First-principles data

- tungstenite (WS2) (P6_3/mmc, No. 194), H_i–Nb_W, 2H polytype, experimental lattice constants, charge state 0: r²SCAN (remark: such values missed their lab check, which had only other elements) initial-state S 2p binding-energy shift from the perfect crystal (mean over 4 atoms 2.3 Å from the defect's centre) -0.18 eV, initial-state W 4f binding-energy shift from the perfect crystal (mean over 2 atoms 2.4 Å from the defect's centre) 0.33 eV, initial-state S 2p binding-energy shift from the perfect crystal (mean over 2 atoms 3.2 Å from the defect's centre, the lower in value of 2 sorts there) -0.27 eV, initial-state S 2p binding-energy shift from the perfect crystal (mean over 2 atoms 3.2 Å from the defect's centre, the higher in value of 2 sorts there) 0.14 eV, initial-state W 4f binding-energy shift from the perfect crystal (mean over 2 atoms 3.3 Å from the defect's centre) -0.05 eV, initial-state W 4f binding-energy shift from the perfect crystal (mean over 2 atoms 4.0 Å from the defect's centre) -0.11 eV
- zinc-blende ZnS (F-43m, No. 216), Va_S–Va_S, defect charge of -2: r²SCAN (remark: such values missed their lab check, which had only other elements) initial-state S 2p binding-energy shift from the perfect crystal (one atom 3.4 Å from the defect's centre) -0.90 eV, initial-state Zn 2p binding-energy shift from the perfect crystal (mean over 2 atoms 3.6 Å from the defect's centre) -0.65 eV, initial-state Zn 2p binding-energy shift from the perfect crystal (one atom 4.0 Å from the defect's centre) -0.77 eV, initial-state S 2p binding-energy shift from the perfect crystal (mean over 2 atoms 4.1 Å from the defect's centre) -0.71 eV, initial-state S 2p binding-energy shift from the perfect crystal (one atom 4.2 Å from the defect's centre) -0.69 eV, initial-state S 2p binding-energy shift from the perfect crystal (mean over 2 atoms 4.9 Å from the defect's centre, the lower in value of 2 sorts there) -0.99 eV